Cd2PI [P3m1], (11-20) surface, 8.7 Å film by HSE06@PBE => computed direct band gap 2.064 eV
cuprite-type silver oxide [Pn-3m] by HSE06+D3(BJ)-ATM => computed direct band gap 1.290 eV; vs experiment: band gap = 1.4 eV (direct, approximate)